Calculated properties

MnFe in P-3m1; PBEsol+SOC; electronic DOS in a window of about ±0.2 eV centered on the Fermi energy: 1.200 states/eV per atom
Ag$_5$Cu$_2$ (11$\bar{2}$0) surface in No. 166, 7.0-Å-thick slab; r2SCAN+SOC (remark: doubtful); electronic DOS in a window of about ±0.2 eV centered on the Fermi energy: 0.323 states/eV per atom
WAl, (001)-oriented film, ≈12-Å-thick layer, film plane {100} in the underlying cubic frame, outermost Al exchanged for Cu; DFT-PBEsol; electronic DOS in a window of about ±0.2 eV centered on the Fermi energy: 1.006 states/eV per atom
LaIrGe (11$\bar{2}$0) surface in No. 194, 4.3-Å-thick slab; DFT-PBEsol (remark: doubtful); electronic DOS in a window of about ±0.2 eV centered on the Fermi energy: 0.522 states/eV per atom
Sc$_5$Ru$_4$In (101) surface in No. 123, 12.6-Å-thick slab; DFT-r2SCAN; electronic DOS in a window of about ±0.2 eV centered on the Fermi energy: 0.697 states/eV per atom
BaRh$_2$Zn in No. 166; r2SCAN+SOC; electronic DOS in a window of about ±0.2 eV centered on the Fermi energy: 0.601 states/eV per atom; avg. Fermi velocity v$_F$: 2.437 10⁵ m/s
USbSe (100) surface in No. 129, 6.1-Å-thick slab; DFT-r2SCAN; electronic DOS in a window of about ±0.2 eV centered on the Fermi energy: 0.602 states/eV per atom; spin polarisation of the electronic states near the Fermi level: 51.38 %
YScPd4Sn2 in R-3m, (11-20) surface, 6.9 Å film; DFT-PBEsol; electronic DOS in a window of about ±0.2 eV centered on the Fermi energy: 0.456 states/eV per atom
BaPtAuBi$_2$ (100) surface in No. 11, 10.0-Å-thick slab; MVS; electronic DOS in a window of about ±0.2 eV centered on the Fermi energy: 0.376 states/eV per atom
PdNi, (001)-oriented film, ≈9-Å-thick layer, film plane {311} in the underlying cubic frame, outermost Pd exchanged for Pt; DFT-r2SCAN; electronic DOS in a window of about ±0.2 eV centered on the Fermi energy: 0.819 states/eV per atom; spin polarisation of the electronic states near the Fermi level: -64.03 %; maximum local spin moment: 0.995 μB
Au$_2$Zn$_3$ (11$\bar{2}$0) surface in No. 164, 8.6-Å-thick slab; DFT-PBEsol (remark: doubtful); electronic DOS in a window of about ±0.2 eV centered on the Fermi energy: 0.319 states/eV per atom
SrMgPdAg (11$\bar{2}$0) surface in No. 160, 11.5-Å-thick slab; DFT-HSE06; electronic DOS in a window of about ±0.2 eV centered on the Fermi energy: 0.401 states/eV per atom
IrRhZnAl (110) surface in No. 216, 10.5-Å-thick slab; DFT-r2SCAN; electronic DOS in a window of about ±0.2 eV centered on the Fermi energy: 0.360 states/eV per atom
Ag3In in I4/mmm, (100) surface, 6.2 Å film; DFT (LDA); electronic DOS in a window of about ±0.2 eV centered on the Fermi energy: 0.335 states/eV per atom
MnFePtNi$_3$ (110) surface in No. 99, 3.7-Å-thick slab; DFT-HSE06; electronic DOS in a window of about ±0.2 eV centered on the Fermi energy: 0.212 states/eV per atom; spin polarisation of the electronic states near the Fermi level: -6.03 %; maximum local spin moment: 4.211 μB
HfTaSe$_2$Te$_2$ in No. 10, nanosheet, thickness of 2 layers; r2SCAN+D3(BJ); electronic DOS in a window of about ±0.2 eV centered on the Fermi energy: 0.441 states/eV per atom
Os$_2$B$_3$ (10$\bar{1}$0) surface in No. 194, 10.1-Å-thick slab; DFT (LDA); electronic DOS in a window of about ±0.2 eV centered on the Fermi energy: 0.273 states/eV per atom
ZrAu$_2$Al (110) surface in No. 225, 9.3-Å-thick slab; DFT-PBEsol; electronic DOS in a window of about ±0.2 eV centered on the Fermi energy: 0.641 states/eV per atom
ScMnGe (10$\bar{1}$0) surface in No. 189, 22.6-Å-thick slab; DFT-PBEsol; electronic DOS in a window of about ±0.2 eV centered on the Fermi energy: 0.627 states/eV per atom; spin polarisation of the electronic states near the Fermi level: -15.09 %; maximum local spin moment: 2.778 μB
RuNi$_2$Cu (11$\bar{2}$0) surface in No. 160, 3.8-Å-thick slab; BLYP (remark: doubtful); electronic DOS in a window of about ±0.2 eV centered on the Fermi energy: 1.497 states/eV per atom
Ti2NbC2N in I4mm, (110) surface, 13.0 Å film; optB88-vdW; electronic DOS in a window of about ±0.2 eV centered on the Fermi energy: 0.377 states/eV per atom
YbAl2Ge2, (0001) film, about 14 Å thick, with Cd for the outermost Al; DFT-PBEsol (remark: doubtful); electronic DOS in a window of about ±0.2 eV centered on the Fermi energy: 1.200 states/eV per atom
bcc strontium (111) surface, 5.4-Å-thick slab; PBEsol+D3(BJ); electronic DOS in a window of about ±0.2 eV centered on the Fermi energy: 1.590 states/eV per atom
HfTe$_2$Cl$_2$ (110) surface in No. 12, 10.7-Å-thick slab; DFT-r2SCAN (remark: doubtful); electronic DOS in a window of about ±0.2 eV centered on the Fermi energy: 0.290 states/eV per atom